First-principles data

With MACE-MPA-0 (machine-learned potential), we obtain for SrCa2Nb3O9 in P-3m1, no. 164 (remark: doubtful: the cell and its end members may not have kept one structure) a ΔH_mix relative to SrNbO3 (Pm-3m) and CaNbO3 (Pm-3m) of -3.904 meV per atom.